Calculated properties

rev-vdW-DF2 run on solid V(C12H18N)2 (C12H18N has SMILES c1c[cH-]c(CCN2CCCCC2)c1), molecular crystal, space group P21/c, 2 formula units per primitive cell finished: mean V–C bond distance = 2.263 Å, closest intermolecular H···H contact = 2.15 Å, shortest C···H contact between neighbouring molecules = 2.80 Å, shortest N···H contact between neighbouring molecules = 2.82 Å